crystal; space group; system; functional; remark; result
alpha-gallium sesquioxide; No. 167; point defect Cu_Ga, 1×10^20 uncharged defects per cm³, each with 2 unpaired electrons; HSE06 (partly with r2SCAN force constants) + T-matrix and Boltzmann transport; "the same calculation in r2SCAN missed its lab check; leaves out scattering by the defect's spin or reorientation"; "average defect scattering rate of 1.5 THz phonons from mass contrast alone 0.0020 ns⁻¹; average defect scattering rate of 2 THz phonons from mass contrast alone 0.0072 ns⁻¹; average defect scattering rate of 3 THz phonons from mass contrast alone 0.053 ns⁻¹; average defect scattering rate of 4 THz phonons from mass contrast alone 0.37 ns⁻¹; average defect scattering rate of 6 THz phonons from mass contrast alone 0.81 ns⁻¹; average defect scattering rate of 8 THz phonons from mass contrast alone 1.1 ns⁻¹"
gas-phase protolysis Ni(CH2CHCH2)Cp + HN(CH3)2 → Ni(N(CH3)2)Cp + CH3CHCH2; -; -; ωB97X-D3(BJ); -; "entropy change from separated reactants to the triplet-path TS at 298 K and 1 bar -143.4 J/(mol K); ZPE(TS) − ZPE(separated reactants) for the triplet channel -15.1 kJ mol⁻¹"
LaF3 (0001) surface; -; reaction La(dmae)2* + F* + Hdmae(g) → La(dmae)3* + HF(g) (dmae = 2-dimethylaminoethoxide) at a top La atom (originally bonded to 9 F), cell area 1.33 nm²; RPBE//r2SCAN+rVV10; "not checked against measurements; a state may be metastable; crowded by its periodic images"; ligand-uptake reaction energy 1.60 eV
polar o-phase (Pca21) ZrO2 containing uncompensated O vacancies at a site concentration of 3.12%; -; (001) film at 0% biaxial strain, Zr32O62 cell, lowest unconstrained path found for polarization reversal in 32 formula units; r²SCAN; "not checked against measurements; a path that begins at a vacancy wasn't tried"; energy barrier to polarisation reversal, ΔEb 36.7 meV per formula unit
unsupported (11-20) film of hexagonal (P-3m1) La2O3, 8 cation layers thick; -; indexing cell 3.9 Å × 3.9 Å × 6.1 Å, H2O uptake of 2 per 41 Å² per side; r2SCAN on r2SCAN+rVV10 geometries; the same calculation in r2SCAN+rVV10 missed its lab check; "specific surface energy (mean of both faces, relative to the crystal and free H2O at 0 K) -0.11 J/m²; [E(slab + n H2O) − E(bare slab) − n E(H2O)]/n -1.599 eV"
monoclinic hafnium(IV) oxide; -; nearest-neighbor Sn_Hf–Ta_Hf pair, charge 0, spin 1/2, about C1 symmetry, nucleus: Hf with 7 O at 2.05 to 2.24 Å, 3.96 Å from the atom with the most spin; PBEsol on HSE06 geometries; "hardly checked against measurements for such a metal; this charge is never the stable one; the isotropic part lacks core polarization"; "A_iso(¹⁷⁷Hf) 7.72 MHz; axial part (A∥ − A_iso)/2 of the ¹⁷⁷Hf hyperfine tensor 0.73 MHz"
hafnium(IV) silicate; No. 141; point defect Mn_Hf, total magnetic moment 3 μB for q = 0 and 4 μB for q = -1; HISS; such values missed their lab check; free-to-bound emission linewidth at 0 K (electron capture in charge state 0) 0.69 eV
α-cristobalite SiO2(101) with 4.9 single silanols per nm²; -; "band of the antisymmetric C-H stretch of CH2 bonded to two C (mixed with the antisymmetric C-H stretch of CH3 bonded to C; antisymmetric C-H stretch of CH2 bonded to C and Si; one mode per cell) at the reacting site after the step O-H* + Si(nPr)(OMe)3 → O-Si(nPr)(OMe)2* + MeOH, 1.6 nm² cell"; rev-vdW-DF2; "such values missed their lab check in r2SCAN+rVV10; the product may have lower forms"; harmonic vibrational wavenumber ν̃ 2971 cm⁻¹
clean Rh(111) surface; -; C atom (bonded to H, 2 C and Hf, and to Rh of the surface) of intact adsorbed HfCp(NMe2)3, areal coverage of 1.01 per square nanometer; RPBE ΔSCF on r2SCAN+rVV10 geometries; "its lab check passed, but had no case like this; partly dissociated, with a bond stretched by over 18%"; C 1s binding energy (referenced to the Fermi level, calibrated to one measured line) 284.53 eV
bare Cu(111); -; "N atom (bonded to 2 C and Ti, and to Cu of the surface; one of 2 alike) of intact adsorbed Ti(NMe2)4, coverage 0.67 per nm²"; r2SCAN+rVV10; -; "shortest N–C bond length 1.46 Å; longest N-C bond distance 1.47 Å; N–Ti bond length 2.01 Å; d(N–Cu_surf) 2.12 Å; vertical distance above the highest heavy atom of the adsorbate-free surface 2.4 Å"
gas-phase formation of HfH2(CH3O)2 and SiH3OCH3 from HfH(CH3O)3 and SiH4 via ligand exchange; -; -; ωB97M-V//ωB97X-D3(BJ); not checked against measurements; "ΔH of reaction at 298 K 97.7 kJ mol⁻¹; reaction Gibbs free energy (T = 100 °C, p = 1 bar) 83.1 kJ mol⁻¹; reaction Gibbs free energy (T = 200 °C, p = 1 bar) 78.2 kJ mol⁻¹; reaction Gibbs free energy (T = 300 °C, p = 1 bar) 73.0 kJ mol⁻¹; reaction Gibbs free energy (T = 400 °C, p = 1 bar) 67.6 kJ mol⁻¹"
a shorted capacitor of tetragonal (P4mm) PbTiO3 (001) on SrO-ended SrRuO3(001) and under Ir(001); -; 17 cation planes thick, ending in TiO2, cubic perovskite SrRuO3 and fcc Ir strained to fit the film, abrupt single-domain model, polarized away from the top interface; LDA on r2SCAN+rVV10 geometries; "the same calculation in HSE06 missed its lab check; carriers spilled into the film in r2SCAN+rVV10, so barriers and fields reflect a pinned band edge, not the interface"; "electron Schottky barrier height with polarization pointing away from the interface 0.36 eV; conduction-band offset from the electrode Fermi level (P toward the interface) -0.33 eV; EF − EV at the interface that the polarisation points away from 1.24 eV; p-type SBH (polarization into the interface) 1.93 eV"
originally bare (010) face of alpha-MoO3 after uptake of 3.1 HBr molecules per square nanometer; -; cell area 1.29 nm²; r2SCAN+rVV10; "a rebuilt layer, which a real surface needn't reach; from a provisional projection; the slab may be too thin"; "mean H-O ICOHP for added hydrogen bonded to 1 O -9.31 eV; ICOBI-derived mean bond order of H–O bonds formed by added H having 1 O in the first coordination shell 0.71"
zincblende gallium monoarsenide; -; point defect F_As, total magnetic moment 1 μB for q = +1 and 0 μB for q = 0; DD-r2SCAN; "one charge is never the lowest (negative U); it has rearranged away from the named sites; such values missed their lab check"; "photon energy of vertical emission on electron capture at charge +1, if radiative 0.20 eV; vertical optical transition energy for hole ionization at q = +1 1.15 eV"
TiSi2(131) surface step CHC(ad) → C2(ad) + H(ad) (Strukturbericht C54, Si/Ti-terminated, cell edges a < b < c); -; -; rev-vdW-DF2; this method missed its lab check; energy barrier for the surface reaction from the adsorbed initial state 0.93 eV
wurtzite zinc monoxide; -; nearest-neighbor Ag_Zn–Vac_Zn pair, charge +1, spin 1, about C1 symmetry, nucleus: O with 3 Zn at 2.01 Å, with the most spin; HSE06; the ground state is unsure; p-projected spin magnetization within the atom's PAW sphere 0.689 electrons
missing O atom near the interface of a GeO2 film on Ge(001); -; 0.6 Å into the amorphous GeO2 from interface 1, total charge 0, reaction: among the atoms of Ge-Ge + NH3, a step that breaks N-H and forms Ge-H; r²SCAN; "one path at one site in one model; an end point may not be fully relaxed; not checked against measurements"; final-state energy, EFS, with the bare neutral site and NH3 in the gas phase as the energy zero -0.57 eV
SiO2 on Si0.75Ge0.25(110) strained to Si; -; "O atom (bonded to 2 Si at 1.62 Å with an angle of 128°; 2.2 Å from the defect's centre; 5.3 Å into the amorphous SiO2 from the interface) at a Si dangling bond (backed by three O) with added Cl (charge 0; 4.6 Å into the amorphous SiO2 from the interface) in a stack"; HSE06 ΔSCF; "atoms' shifts narrowly missed their lab check; one small model of the interface"; ΔBE (O 1s, same atom, with defect minus without) 0.20 eV
thermal ALD of Co on Co(0001) from Co(acac)2, then O3; -; doses: 10 Pa for 2 s then 100 Pa for 10 s, with 5 s purges, acac: acetylacetonate; a mean-field microkinetic model on r2SCAN+rVV10//rev-vdW-DF2 (worse than guessing on published processes); "this model missed its lab check; the growth of metal is probably false, as such processes give oxides; the model has no sink for the precursor's carbon, so any that stays limits growth; the precursor may be bound too weakly, as this method favours another spin; saturation is unsure, as dense layers rebuild the surface; self-limited growth"; "net growth per cycle (GPC) of Co at 300 °C 2.4 atoms/nm²; net growth per cycle (GPC) of Co at 400 °C 1.9 atoms/nm²"
wurtzite GaN; P63mc; Ca on Ga's site next to S on N's site, in its lowest form at each charge; HSE06; not checked against measurements; "E_f(strained) − E_f(unstrained) for q = +1 at EF = E_VBM, hydrostatic ΔV/V0 = -1.5% 427 meV; E_f(strained) − E_f(unstrained) for q = +1 at EF = E_VBM, hydrostatic ΔV/V0 = +1.5% -418 meV; change in defect formation energy at -2% biaxial strain in the (001) plane for charge state +1, with the Fermi level at the VBM 1092 meV; change in defect formation energy at +2% biaxial strain in the (001) plane for charge state +1, with the Fermi level at the VBM -940 meV; change in defect formation energy at -1% strain under uniaxial stress along [100] for charge state +1, most favorable orientation, Fermi level at the VBM 214 meV; change in defect formation energy at +1% strain under uniaxial stress along [100] for charge state +1, most favorable orientation, Fermi level at the VBM -155 meV"
Si nitride Si-N scission by H3PO4 (Si(OH)3-NHSiH3 cluster, aqueous phase); -; no further explicit waters, etchant at 1 mol/L, associative path; ωB97M-V/SMD//B3LYP-D4; "this method missed its lab check; ωB97M-V's Si-N barriers are far below those from measured etch rates"; "ΔE‡_elec(gas) contribution to ΔG‡ (25 °C) -8.2 kJ mol⁻¹; continuum solvation term of the activation Gibbs energy ΔG‡ at 25 °C -21.4 kJ mol⁻¹; ΔZPE term of the free-energy barrier ΔG‡ at 25 °C 10.8 kJ mol⁻¹; thermal enthalpy contribution to ΔG‡ at 25 °C -1.5 kJ mol⁻¹; entropic barrier −TΔS‡ at 25 °C 51.3 kJ mol⁻¹"
a-GaZnO (Ga:Zn = 2:1); -; "Ga atom (with a share of the trapped electrons; neighbours O at 1.85, 1.93 and 2.05 Å; nearest metal Zn at 2.54 Å; 1.77 Å from the defect) at an O vacancy holding one H (charge -1; as H on metal; the missing O was bonded to 2 Ga and 2 Zn; nearest metals Ga at 1.8 Å, Zn at 2.1 Å, Zn at 2.1 Å, Ga at 2.4 Å and Ga at 3.3 Å)"; r²SCAN; "not checked against measurements; a learned potential made the glass; metals trap two of the electrons; includes a lasting rearrangement of the glass; without the cell's charged background, about 0.2 eV higher per unit of positive charge; with the core hole its sign may differ"; "initial-state Ga 1s binding energy relative to the average for gallium in the defect-free film -0.17 eV; initial-state ΔBE(Ga 1s) vs. the same atom without the defect -0.19 eV"
cubic Y2O3; Ia-3; Ca on Y's site next to Si on Y's site, charge 0, on the Y site with 6 O at 2.25 to 2.33 Å; r²SCAN; -; "net Bader charge of one oxygen atom located 3.6 Å from the centre of the defect -1.60 e; net Bader charge of one oxygen atom located 3.8 Å from the centre of the defect -1.42 e; net Bader charge of one oxygen atom located 4.0 Å from the centre of the defect -1.47 e; net Bader charge of one yttrium atom located 4.0 Å from the centre of the defect 2.20 e; net Bader charge of one oxygen atom located 4.2 Å from the centre of the defect -1.46 e; net Bader charge of one yttrium atom located 4.6 Å from the centre of the defect 2.19 e"
MgO; Fm-3m; Li on Mg's site next to Na on Mg's site, charge -1, spin 1/2, about Cs symmetry, nucleus: Na with 6 O at 2.20 to 2.26 Å, part of the defect, 2.26 Å from the atom with the most spin; r2SCAN on HSE06 geometries; HSE06, which gave the structure, may spread the hole too far; "²³Na quadrupolar coupling constant CQ 1.68 MHz; local spin population from Voronoi analysis 0.000 electrons"
a-InGaO (In:Ga = 2:1); -; "O atom (neighbours Ga at 1.84 Å (which has 4 O), In at 2.19 Å (5 O), In at 2.44 Å (5 O), In at 2.44 Å (6 O); 2.33 Å from the defect) at an O vacancy (charge 0; the missing O was bonded to 2 In and 2 Ga; nearest metals Ga at 1.6 Å, In at 2.1 Å, Ga at 2.2 Å, In at 2.4 Å and Ga at 3.4 Å)"; LAK with a full core hole on r2SCAN geometries; "such values missed their lab check; a learned potential made the glass; the structure isn't a minimum in HSE06"; "O K-edge absorption onset shift relative to the same atom without the defect -0.31 eV; O K-edge XANES centroid shift (same atom, with defect minus without) -0.17 eV"
sandwich of non-crystalline HfO2 between TaN(001) slabs (oxygen content raised by 4.8 atoms per nm²); -; "N atom (bonded to 6 Ta at 2.17 to 2.30 Å; 3.1 Å from the defect's centre; 2.2 Å into the electrode from the electrode's other outer plane) at an N vacancy (4.4 Å into the electrode from the electrode's outer plane) in a stack"; LAK ΔSCF on r2SCAN geometries; "atoms' shifts narrowly missed their lab check; one small model of the interface; the stack has a lower, rebuilt form"; ΔBE (N 1s, same atom, with defect minus without) -0.18 eV
a-GaZnO (Ga:Zn = 1:5); -; "O atom (bonded to 1 Ga and 2 Zn; 3.50 Å from the defect) at an O vacancy holding one H (charge +1; as H on metal; the missing O was bonded to 1 Ga and 3 Zn; nearest metals Ga at 1.8 Å, Zn at 2.0 Å, Zn at 2.5 Å, Zn at 2.7 Å and Ga at 3.2 Å)"; r²SCAN; "such values missed their lab check; a learned potential made the glass"; "¹⁷O quadrupolar coupling constant C_Q 3.91 MHz; ηQ 0.28"
MFM capacitor at 0 V (ferroelectric: Pca21 Hf0.5Zr0.5O2 (001), both electrodes: Si-terminated CoSi2 (001)); -; 8 cation planes thick, ordered alloy, fluorite-type CoSi2 strained to fit the film, abrupt single-domain model, polarization counted from cubic fluorite, with 1/2 H added for each outermost cation at its top interface; RPBE on r2SCAN+rVV10 geometries; "not checked against measurements; the electrode is strained by up to 5.1%; such voltages were far off in lab checks, mostly with the wrong sign"; V_built-in (top-electrode minus bottom-electrode electron barrier, zero electric displacement) -0.29 V
additional H atom in a-W4N; -; averaged over structural models, half occupation of the deepest site at equilibrium with ideal-gas H2; PBEsol on rescaled r2SCAN geometries; "not checked against measurements; a learned potential made the glass"; "decimal logarithm of the gas-phase pressure in bar at 25 °C -5.4; decimal logarithm of the gas-phase pressure in bar at 100 °C -3.0; decimal logarithm of the gas-phase pressure in bar at 400 °C 1.5"
Mo substituting for one Al atom in the top layer of Al/Ru-terminated RuAl(110); -; -; rev-vdW-DF2; this method missed its lab check on pure metals; "substitution energy E_sub (Mo on the Al site, elemental solid reference states) 1.07 eV; segregation energy E_seg with respect to the same type of site at a depth of 4.2 Å (negative if this site is favoured) 0.49 eV"
Al(CH3)2 on θ-CuAl2(001), Al-terminated, precovered with hfac at 2.2 nm⁻²; -; 1.83 nm² cell, hfac: hexafluoroacetylacetonate; r2SCAN+rVV10//rev-vdW-DF2; "the same calculation in rev-vdW-DF2 missed its lab check on clean surfaces; the layer rearranges into a lower form than its reference; the layer has a lower arrangement that the search missed; the search may have missed a lower arrangement of the layer; the clean surface's cell may differ in width"; ΔΔE_ads vs. clean surface (positive = weaker binding) -0.14 eV
niobium monophosphide; No. 109; cleavage along the (001) plane, NbAs-type, cleaved between atomic layers 1.91 Å apart to give Nb- and P-terminated surfaces; r²SCAN; "not checked against measurements; r2SCAN probably overstates the clean faces' magnetism; the clean faces are a reconstruction, which may need heat to form"; ideal work of separation to form two surfaces relaxed with (1×1) periodicity 3.31 J/m²